Computed values

At the HSE06 level, a Si dangling bond with three Si back-bonds in the near-interface region of Si(001) covered by SiO₂ (0.7 Å into the Si from interface 2, total charge +1, reaction: Si-H + H on an anion → bare Si + H2) (remark: one path at one site in one model; an end point may not be fully relaxed; this method missed its lab check) shows an E(TS) w.r.t. isolated neutral DB + gas-phase H₂ + hole at E_VBM(Si) of 0.40 eV and a final-state energy relative to the isolated neutral dangling bond, gas-phase H₂ and a hole at the Si VBM of 0.09 eV.